First-principles data

At the HSE06 (partly with r2SCAN force constants) + T-matrix and Boltzmann transport level, bromine on a lattice site (BrGe) in Ge-I (charge state +1, free-carrier scattering neglected, defect concentration 1 × 10²⁰ cm⁻³) (remark: the same calculation in r2SCAN missed its lab check on dopants that give free carriers; rough, as its electronic state depends on the k-points; rough, as an atom is too loosely held to be harmonic) shows a relative decrease in lattice thermal conductivity κ<sub>L</sub> at 300 K of 54 % and an additional thermal resistivity at 300 K of 17 m K/kW.

At the HSE06 ΔSCF on r2SCAN geometries level, an O atom (of a hydroxyl; neighbours In at 2.18 Å (which has 6 O), Zn at 2.20 Å (6 O), In at 2.25 Å (6 O); H at 0.978 Å; 0.98 Å from the defect) at interstitial H (charge +1; as a hydroxyl; nearest metals In at 2.6 Å, Zn at 2.6 Å, In at 2.6 Å, In at 2.6 Å and In at 2.7 Å) in amorphous phase of In-Ga-Zn-O with 5:1:3 cation stoichiometry (remark: a learned potential made the glass; without the cell's charged background, about 0.2 eV higher per unit of positive charge) shows a core-electron binding energy shift ΔCEBE of O 1s from the O mean in the defect-free film of 1.52 eV.

At the RPBE//rev-vdW-DF2 level, an adlayer of atomic H on Si-terminated hexagonal MoSi2(10-11) (1.07 nm² cell) (remark: not checked against measurements) shows an E<sub>form</sub> per adsorbate (mean, 16.9 nm⁻², H<sub>2</sub>(g) reference) of -0.10 eV and an E<sub>form</sub> per adsorbate (mean, 20.6 nm⁻², H<sub>2</sub>(g) reference) of 0.00 eV.

At the r2SCAN + Boltzmann transport with a constant mean free path level, HfNi<sub>4</sub>P<sub>2</sub> (P4<sub>2</sub>/mnm) (r2SCAN-relaxed structure) (remark: this method missed its lab check) shows a low-field Hall coefficient R<sub>0</sub> for H ∥ a at T = 295 K of 0.738 ×10⁻¹⁰ m³/C, an ordinary weak-field Hall coefficient at 295 K with the field along the c axis (negative for electron-like carriers) of 0.948 ×10⁻¹⁰ m³/C and an orientationally averaged weak-field ordinary Hall coefficient at 295 K of 0.808 ×10⁻¹⁰ m³/C.

At the harmonic transition-state theory on optB88-vdW//rev-vdW-DF2 level, the surface reaction Ta((CH<sub>3</sub>)<sub>3</sub>CNH)(NH<sub>2</sub>)(ads) → Ta(NH<sub>2</sub>)(ads) + (CH<sub>3</sub>)<sub>3</sub>CNH(ads) on N-terminated ε-TaN(10-11) (remark: the same calculation in rev-vdW-DF2 missed its lab check on barriers) shows a decadic logarithm of the forward rate coefficient in s⁻¹ at 200 °C of 6.2, a decadic logarithm of the forward rate coefficient in s⁻¹ at 300 °C of 7.4, a decadic logarithm of the forward rate coefficient in s⁻¹ at 400 °C of 8.3 and a log10 of the reverse rate constant in s⁻¹ at 300 °C, per site at unit coverages of 7.7.

At the transition-state theory on RPBE//r2SCAN+rVV10 level, the reaction O-Sn(iPr)(NMe2)2* + H2O → O-Sn(iPr)(NMe2)(OH)* + HNMe2 (co-reactant's ligand exchange; following O-H* + Sn(iPr)(NMe2)3 → O-Sn(iPr)(NMe2)2* + HNMe2; the grafted Sn is bonded to two O of the surface) on amorphous InGaZnO<sub>4</sub> with 6.9×10¹⁴ OH/cm² (1.16 nm² surface cell) (remark: r2SCAN+rVV10 missed its lab check on barriers; one patch of a glass that a learned potential made) shows a log₁₀ of the rate of crossing the barrier from the gas, per free site, in s⁻¹, at p = 1 Torr and T = 100 °C of -1.7, a log₁₀ of the rate of crossing the barrier from the gas, per free site, in s⁻¹, at p = 1 Torr and T = 200 °C of -0.9, a log₁₀ of the rate of crossing the barrier from the gas, per free site, in s⁻¹, at p = 1 Torr and T = 300 °C of -0.3, a log₁₀ of the rate of crossing the barrier from the gas, per free site, in s⁻¹, at p = 1 Torr and T = 400 °C of 0.1, a log₁₀ of the first-order rate constant for reaction from the adsorbed state, in s⁻¹, at 100 °C of 4.7 and a log₁₀ of the first-order rate constant for reaction from the adsorbed state, in s⁻¹, at 200 °C of 6.5.

At the CCSD(T)//PBE0-D3(BJ) level, the gas-phase reaction BH2(NEt2) → BH3 + EtN=CHMe (remark: not checked against measurements; the saddle lies below the separated products) shows an enthalpy of activation at 298 K (one step) of 212.7 kJ mol⁻¹.

At the r2SCAN+rVV10 level, ZnEt2 adsorbed on W(110), with half a layer of O in threefold hollows (2×1) (0.88 intact molecules per nm²) (remark: not checked against measurements; at best metastable, as a reacted form is lower in r2SCAN+rVV10) shows an E<sub>ad</sub> (negative values indicate attraction to the surface) of -1.33 eV.

According to r2SCAN+rVV10, the reaction [CH3O3S]* + HfCp(NMe2)3 → NMe2* + [CH3O3S]Hf(C5H5)(NMe2)2* (HfCp(NMe2)3 = (cyclopentadienyl)tris(dimethylamido)hafnium) at a full inhibitor layer of methanesulfonic acid (bound by MeSO3H → CH3SO3* + ½ H2; 5.4 per nm²), less one molecule per cell, on bare Cu(111) (1.48 nm² cell) (remark: an unconfirmed saddle; the reference layer relaxed to a lower form) has a reacting Hf–O bond distance at the saddle point of 2.25 Å, a reacting Hf–N bond distance at the saddle point of 2.42 Å and a reacting N–Cu bond distance at the saddle point of 2.59 Å.

At the DFT-r2SCAN level, sodium on the gallium site (NaGa) in zinc-blende GaP (remark: the spin is unsure) shows a number of unpaired electrons per defect of charge 0 of 2, a number of unpaired electrons per defect of charge -1 of 1, a number of unpaired electrons per defect of charge -2 of 0.0 and a Na local moment for q = 0 (PAW sphere) of 0.02 Bohr magnetons.

According to B3LYP-D4/C-PCM, the third intermediate in the aqueous cleavage of the Si-N bond of Si(NH2)3-N(SiH3)2 (a cluster model of silicon nitride) by H2SO4 (3 further explicit waters, etchant at 1 mol/L, its parts already together, associative path; at this point: adduct) has a d(Si–N) for the bond to the leaving group of 1.730 Å, a d(Si–O) of the new bond of 1.632 Å and a bond angle between the newly attached and departing groups of 118 deg.

At the ωB97M-V//ωB97X-D3(BJ) level, the gas-phase dissociation GaCl(NEtMe)⁺ → Ga(NEtMe)⁺ + Cl (remark: not checked against measurements; the ion is at best metastable) shows a ΔE<sub>diss</sub>(0 K) of 2.80 eV.

At the harmonic transition-state theory on optB88-vdW//rev-vdW-DF2 level, the reaction TiCl* + H* → Ti* + HCl* on Si-terminated C49-TiSi2(021) (axes a < c < b) (remark: the same calculation in rev-vdW-DF2 missed its lab check on barriers) shows a lg(k<sub>f</sub>/s⁻¹) at 200 °C, site-normalised, unit coverages of -13.3, a lg(k<sub>f</sub>/s⁻¹) at 300 °C, site-normalised, unit coverages of -8.6, a lg(k<sub>f</sub>/s⁻¹) at 400 °C, site-normalised, unit coverages of -5.4 and a log10 of the reverse rate constant in s⁻¹ at 300 °C, per site at unit coverages of 11.4.

At the LAK level, HfCuGe<sub>2</sub> (P4/nmm) (r2SCAN-relaxed structure) shows a Fermi velocity averaged over the Fermi surface of 6.82 ×10⁵ m/s.

According to HSE06 (partly with r2SCAN force constants) + T-matrix and Boltzmann transport, interstitial K in diamond cubic Si (Fd-3m) (charge +1, no free-carrier scattering) (remark: the same calculation in r2SCAN missed its lab check on dopants that give free carriers) has a defect concentration at which κ<sub>latt</sub>(300 K) is 10% below its defect-free value of 7.9e+18 cm⁻³ and a defect concentration at which κ<sub>latt</sub>(300 K) is 50% below its defect-free value of 1.3e+20 cm⁻³.

According to r2SCAN+rVV10, atomic N adsorbed on fluorinated wurtzite ZnO(10-10), with 11.9 F per nm² (coverage of 0.75 nm⁻²) (remark: the surface is metastable, as it has a lower form; a bond of the surface opens) has a shortest interfacial N-Zn bond, adsorbate N to substrate Zn of 1.99 Å and a shortest interfacial N-O bond, adsorbate N to substrate O of 1.36 Å.